Calculated properties

When Sr-doped antipolar orthorhombic Pbca ZrO2 with 3.12% Sr on the cation sites and 1.56% charge-compensating O vacancies on the O sites (polar-phase (001) in-plane lattice, ε_∥ = -1%, this phase in its lowest-energy epitaxial orientation, single quasirandom Zr31SrO63 supercell) is calculated with r2SCAN+rVV10 (remark: not checked against measurements), the shortest cell edge in the pseudocubic setting is 5.015 Å, the pseudocubic lattice parameter b_pc, with a_pc ≤ b_pc ≤ c_pc is 5.134 Å and the longest pseudocubic lattice parameter is 5.229 Å.
We ran DFT (LDA) on ZrO2:B (6.25 cat%) in the monoclinic P21/c phase with compensating V_O on 1.56% of sites (fully relaxed Zr30B2O63 supercell, one special quasi-random structure) (remark: not checked against measurements) and found that its shortest cell edge in the pseudocubic setting is 5.094 Å, its pseudocubic lattice parameter b_pc, with a_pc ≤ b_pc ≤ c_pc is 5.135 Å and its longest pseudocubic lattice parameter is 5.281 Å.
When monoclinic (P21/c) ZrO2 with Al on 6.25% of the cation sites, Sc on 6.25% of the cation sites and compensating vacancies on 3.12% of the O sites (stress-free, one quasi-random Zr28Al2Sc2O62 cell) is calculated with hybrid DFT (HSE06) (remark: not checked against measurements), the shortest cell edge in the pseudocubic setting is 5.151 Å, the pseudocubic lattice parameter b_pc, with a_pc ≤ b_pc ≤ c_pc is 5.158 Å and the longest pseudocubic lattice parameter is 5.292 Å.
When monoclinic (P21/c) HfO2 with Sr on 3.12% of the cation sites and compensating vacancies on 1.56% of the O sites (clamped to the polar phase's (001) plane at +2% biaxial strain, in its own lowest orientation, one quasi-random Hf31SrO63 cell) is calculated with r2SCAN+rVV10 (remark: not checked against measurements), the shortest cell edge in the pseudocubic setting is 5.123 Å, the pseudocubic lattice parameter b_pc, with a_pc ≤ b_pc ≤ c_pc is 5.128 Å and the longest pseudocubic lattice parameter is 5.348 Å.
When monoclinic (P21/c) HfO2 with Lu on 12.5% of the cation sites and Ta on 12.5% of the cation sites (stress-free, one quasi-random Hf24Lu4Ta4O64 cell) is calculated with DFT (PBEsol) (remark: not checked against measurements), the shortest cell edge in the pseudocubic setting is 5.103 Å, the pseudocubic lattice parameter b_pc, with a_pc ≤ b_pc ≤ c_pc is 5.184 Å and the longest pseudocubic lattice parameter is 5.273 Å.
When HfO2 (Pbcn, SG 60) with cerium at 6.25% of cation sites (polar-phase (111) in-plane lattice, ε_∥ = +2%, this phase in its lowest-energy epitaxial orientation, single quasirandom Hf30Ce2O64 supercell) is calculated with DFT (r2SCAN) (remark: not checked against measurements), the shortest cell edge in the pseudocubic setting is 5.040 Å, the pseudocubic lattice parameter b_pc, with a_pc ≤ b_pc ≤ c_pc is 5.230 Å and the longest pseudocubic lattice parameter is 5.561 Å.
We ran hybrid DFT (HSE06) on t-ZrO2:Bi (P42/nmc) with 12.5% Bi on the cation sublattice and 3.12% charge-compensating V_O on the O sublattice (fully relaxed Zr28Bi4O62 supercell, one special quasi-random structure) (remark: not checked against measurements; the tetragonal cell is distorted, and is tetragonal only on average) and found that its shortest cell edge in the pseudocubic setting is 5.121 Å, its pseudocubic lattice parameter b_pc, with a_pc ≤ b_pc ≤ c_pc is 5.131 Å and its longest pseudocubic lattice parameter is 5.249 Å.
We ran r2SCAN+rVV10 on Hf0.5Zr0.5O2:Sc (12.5 cat%) in the monoclinic P21/c phase with compensating V_O on 3.12% of sites (polar-phase (001) in-plane lattice, ε_∥ = +2%, this phase in its lowest-energy epitaxial orientation, single quasirandom Hf14Zr14Sc4O62 supercell) (remark: not checked against measurements) and found that its shortest cell edge in the pseudocubic setting is 5.144 Å, its pseudocubic lattice parameter b_pc, with a_pc ≤ b_pc ≤ c_pc is 5.145 Å and its longest pseudocubic lattice parameter is 5.320 Å.
When tetragonal (P42/nmc) ZrO2 with Lu on 6.25% of the cation sites and compensating vacancies on 1.56% of the O sites (clamped to the polar phase's (111) plane at -2% biaxial strain, in its own lowest orientation, one quasi-random Zr30Lu2O63 cell) is calculated with DFT (LDA) (remark: not checked against measurements), the shortest cell edge in the pseudocubic setting is 5.016 Å, the pseudocubic lattice parameter b_pc, with a_pc ≤ b_pc ≤ c_pc is 5.023 Å and the longest pseudocubic lattice parameter is 5.093 Å.
We ran DFT (LDA) on Ti:HfO2 in the antipolar Pbca phase, 12.5 cation% Ti (fully relaxed Hf28Ti4O64 supercell, one special quasi-random structure) (remark: not checked against measurements) and found that its shortest cell edge in the pseudocubic setting is 4.910 Å, its pseudocubic lattice parameter b_pc, with a_pc ≤ b_pc ≤ c_pc is 4.971 Å and its longest pseudocubic lattice parameter is 5.144 Å.
We ran DFT (LDA) on t-Hf0.5Zr0.5O2:Mg (P42/nmc) with 3.12% Mg on the cation sublattice and 1.56% charge-compensating V_O on the O sublattice (polar-phase (001) in-plane lattice, ε_∥ = -2%, this phase in its lowest-energy epitaxial orientation, single quasirandom Zr16Hf15MgO63 supercell) (remark: not checked against measurements) and found that its shortest cell edge in the pseudocubic setting is 4.896 Å, its pseudocubic lattice parameter b_pc, with a_pc ≤ b_pc ≤ c_pc is 5.084 Å and its longest pseudocubic lattice parameter is 5.111 Å.
We ran DFT (PBEsol) on Mg-doped antipolar orthorhombic Pbca HfO2 with 3.12% Mg on the cation sites and 1.56% charge-compensating O vacancies on the O sites (polar-phase (001) in-plane lattice, ε_∥ = +1%, this phase in its lowest-energy epitaxial orientation, single quasirandom Hf31MgO63 supercell) (remark: not checked against measurements) and found that its shortest cell edge in the pseudocubic setting is 4.960 Å, its pseudocubic lattice parameter b_pc, with a_pc ≤ b_pc ≤ c_pc is 5.066 Å and its longest pseudocubic lattice parameter is 5.273 Å.